{"formula": "bare W(110) surface versus an amorphous Si₃N₄ surface with 4.3 NH₂ per nm² and 4.3 NH per nm²", "case": "initial uptake of MoOF4 after the inhibitor aniline (100 Pa; a full layer wherever it stays), at 10 Pa precursor", "xc": "transition-state theory on optB88-vdW//r²SCAN+rVV10 (no better than guessing on published processes)", "remark": "r2SCAN+rVV10 missed its lab check on sticking probabilities; first steps on ideal surfaces, not a film's selectivity; one patch of a glass that a learned potential made; the slab has a lower form; this approach missed its lab check on selectivity; uptake on W(110) may be too high", "log10 of the uptake rate on W(110) over that on Si3N4 (250 °C)": 0.0, "log10 of the uptake rate on W(110) over that on Si3N4 (400 °C)": 0.0, "log10 of the uptake rate on W(110) over that on Si3N4 (550 °C)": 0.0}